Formula & Symmetry & Case & Theory & Remark & Isotropic part of the fluorine-19 hyperfine coupling [MHz] & Axial component b of the fluorine-19 hyperfine interaction (A∥ = a$_{iso}$ + 2b) [MHz] \\
\hline
wurtzite GaN & - & pair made of F replacing N and Ca replacing Ga, charge 0, spin 1/2, about C1 symmetry, nucleus: F with 2 Ga at 1.96 to 1.98 Å and 1 Ca at 2.18 Å, part of the defect, 2.65 Å from the atom with the most spin & PBEsol on HSE06 geometries & this charge is never the stable one; in a test radical the isotropic part was over 25% off the all-electron value & 793 & 72.7 \\
alpha-Al$_2$O$_3$ & R$\bar{3}$c & pair made of F replacing O and Ca replacing Al, charge +1, spin 1/2, about C1 symmetry, nucleus: F with 2 Al at 1.83 to 1.99 Å and 1 Ca at 2.10 Å, part of the defect, 5.73 Å from the atom with the most spin & PBEsol on HSE06 geometries & in a test radical the isotropic part was over 25% off the all-electron value & -0.96 & 0.75 \\